| Compound | Symmetry | System | Functional | Electronic density of states near the Fermi level (within about 0.4 eV) [states/eV per atom] |
|---|---|---|---|---|
| Ag$_{2}$Al | #8 | neutral Al-on-Ag antisite defect (site 4 of 4), 36-atom simulation cell | r2SCAN+D4 | 0.259 |